Computed values

[LAK] Ti2Mo2C3 (R3m): density of states within about 0.4 eV of the Fermi energy = 0.446 states/eV per atom